DFT results

According to HSE06-D3(BJ)//r²SCAN+rVV10, the reaction SiCl3CH3(g) → SiCl2CH3* + Cl* (dissociative adsorption) at two neighbouring top atoms (bare C and bare C) on otherwise H-covered 4H-SiC(000-1) (0.98 nm² cell) (remark: r2SCAN+rVV10 missed its lab check on barriers; a spin crossing wasn't calculated) has an activation barrier relative to the adsorbed state of 1.02 eV, a ΔE_TS with reactants at infinite separation as reference of 0.41 eV, a reverse reaction barrier of 3.33 eV and an overall activation energy, largest rise from any state to a later one of 1.02 eV.
According to RPBE//r²SCAN+rVV10, the etch step (*Ge)2(*GeCl)SiCl + HCl(g) → (*Ge)2SiCl2 + *GeHCl (HCl breaking the Si-Ge dimer bond) on Si0.5Ge0.5(100)-(2×1), with one Cl on each dimer atom (at the Si that starts bonded to Cl at 2.04, Ge at 2.38, Ge at 2.39 and Ge at 2.46 Å, whose 2.46 Å bond breaks, 1.22 nm² cell) (remark: r2SCAN+rVV10 missed its lab check on barriers; one random arrangement of the alloy) has an activation barrier relative to the adsorbed reactants of 2.20 eV, a saddle-point energy relative to the separated-reactant asymptote of 2.24 eV, an activation energy of the reverse reaction of 1.44 eV and an overall activation energy (maximum energy increase from any state to any subsequent state) of 2.24 eV.
At the HSE06-D3(BJ)//r²SCAN+rVV10 level, the reaction Si(nPr)(OMe)3 → Si(nPr)(OMe)2* + OMe* (Si(nPr)(OMe)3 = trimethoxy(propyl)silane) on a-TiO₂ (4.1 OH/nm²) (1.46 nm² cell) (remark: r2SCAN+rVV10 missed its lab check on barriers; one patch of a glass that a learned potential made) shows an activation energy from the adsorbed state of 0.34 eV and a ΔE‡ relative to the separated reactants of -1.15 eV.
At the rev-vdW-DF2//r²SCAN+rVV10 level, the reaction O-H* + SiH3Me → O-SiH2Me* + H2 (SiH3Me = methylsilane) on a-Al₂O₃ (7.2 OH/nm²) (1.11 nm² cell) (remark: r2SCAN+rVV10 missed its lab check on barriers; a higher saddle may lie on the way; includes a surface proton's move; one patch of a glass that a learned potential made; other bonds change too; the slab has a lower form) shows an activation energy from the adsorbed state of 0.79 eV.